formula & system & functional & remark & secant permittivity along b between ±1 MV/cm & induced polarisation along the b axis at 1 MV/cm [μC/cm²] & ESD at 1 MV/cm along b [J/cm³] \\
\hline
rutile TiO$_2$ with 1 Ti replaced by In and 1 by Sb in a supercell of 16 formula units & lowest-energy configuration found, zero stress, Fmm2, ideal rutile axes a ≤ b, single domain at 0 K, clamped strain & DFT-LDA & the same calculation in r2SCAN+rVV10 missed its lab check; the rutile cell can't hold a distortion that may lower it; functionals disagree on whether it's polar; the cell is polar, so this may be a frozen ferroelectric's response; undoped rutile TiO2 comes out much too soft & 203 & 17.85 & 5.65 \\